First-principles data

1. Cu(001) on Zr-ended SrZrO3(010) (orthorhombic perovskite structure): r²SCAN+rVV10 (remark: this method failed a lab check: a work of adhesion's change between two substrates) reversible work per unit area to separate the interface into two free surfaces 1.25 J m⁻², Wad (capped at 2γ_metal) 1.25 J m⁻², angle of contact 112 deg
2. hexagonal niobium nitride (10-10)/cuprite cuprous oxide (110): r²SCAN+rVV10 (remark: this method failed a lab check: work of separation) work per unit area to separate the interface into two free surfaces 1.30 J m⁻²
3. Fm-3m Co2FeSi(110) on Fm-3m Al(110): r²SCAN+rVV10 work per unit area to separate the interface into two free surfaces 3.25 J m⁻², shortest nearest-neighbour distance across the interface 2.43 Å, contact potential Vc 0.722 eV
4. Ruddlesden-Popper Ba2ZrS4(001)/cubic silicon(100): r²SCAN+rVV10 work per unit area to separate the interface into two free surfaces 0.815 J m⁻², shortest nearest-neighbour distance across the interface 2.18 Å, interface dipole barrier -2.14 eV